DFT results

A 2D slab of SiTeV (P4/nmm, No. 129) (2L) was studied in rVV10, where its cleavage energy E_cl equals 0.52 J m-2.